Computed values

formula	space group	case	functional	remark	result
alpha-quartz O<sub>2</sub>Si	P3<sub>2</sub>21	Hf replacing Si paired with Cu at an interstitial site (Hf<sub>Si</sub>–Cu<sub>i</sub>), charge +2, spin 1/2, about C1 symmetry, nucleus: Cu with 4 O at 1.89 to 2.24 Å, part of the defect and with the most spin	PBEsol on HSE06 geometries	not checked against measurements	⁶³Cu quadrupole coupling constant C<sub>Q</sub> -51.6 MHz
C-type O<sub>3</sub>Y<sub>2</sub>	-	Cu replacing Y (CuY), charge -1, spin 1/2, on the Y site with 6 O at a mean 2.28 Å, about C1 symmetry, nucleus: Cu with 4 O at 1.96 to 2.13 Å, part of the defect and with the most spin	DFT-HSE06	not checked against measurements	⁶³Cu quadrupole coupling constant C<sub>Q</sub> 88.3 MHz; quadrupolar asymmetry parameter η<sub>Q</sub> 0.63